Computed values

We ran LDA on r2SCAN+rVV10 geometries on a free-standing (001) slab of nonpolar orthorhombic (Pbcn) HfO2 with 6 cation layers (planes indexed using lattice constants 4.9, 5.7, 5.2 Å, after adsorption of 2 H2O on each face of the 28 Å² cell) (remark: not checked against measurements) and found that its energy above the monoclinic bulk (space group P21/c), with H2O referenced to the free molecule at 0 K is 6.7 meV per cation and its bulk energy difference ΔE, parent phase minus monoclinic (P21/c) phase is 184.9 meV per cation.